Calculated properties

When tetragonal HgLi₂GeSe₄ [I-42m, tetragonal] is calculated with HSE, the calculated E_g (direct) is 1.93 eV, the calculated band gap in the presence of spin-orbit coupling is 1.79 eV and the calculated minimum direct band gap with spin-orbit coupling is 1.79 eV. When HgLi2GeSe4 (orthorhombic, Pmn21) is measured, the band gap is 2.27 eV. When Rb3Sc3PaS8 [R-3m] is calculated with HSE, the calculated E_g (direct) is 1.43 eV. When monoclinic AlNSCl₃ [P2₁/c, monoclinic] is calculated with HSE, the calculated E_g (direct) is 3.62 eV and the calculated band gap in the presence of spin-orbit coupling is 3.56 eV. When triclinic LiClF [P-1, triclinic] is calculated with r2SCAN+rVV10, the calculated E_g (direct) is 3.49 eV.